Q: What does PBEsol give for SrMg2F6 (P-31m)?
A: The bulk elastic modulus is 71 GPa.

Measurements on Ti2O3 (R-3c) find a shear modulus of 94.5 GPa.
Task: estimate the r²SCAN result for corundum-type Ti2O3 (R-3c).
Answer: D(E) averaged from about 0.4 eV below to about 0.4 eV above EF 0.533 states/eV per atom, Voigt–Reuss–Hill shear modulus 97.14 GPa, Young's modulus E in the Hill approximation 255.8 GPa, elastic stiffness coefficient c11 357.7 GPa, elastic stiffness coefficient c12 160.0 GPa and elastic stiffness coefficient c13 183.6 GPa